Computed values

| crystal | space group | case | theory | average volume per atom [Å³ per atom] |
|---|---|---|---|---|
| Ti2W3 | R-3m | +3% (0001) biaxial strain | HSE | 16.4 |